Calculated properties

r2SCAN run on tetragonal Ga4IrRu2 [I4/mmm, No. 139], 99Ru Mössbauer spectrum finished: isomer shift against Ru metal (Ru) = -0.60 mm/s, quadrupole coupling (Ru) = 0.17 mm/s, field gradient Vzz (Ru) = 2.16 ×10²¹ V/m², field gradient's asymmetry (Ru) = 0.99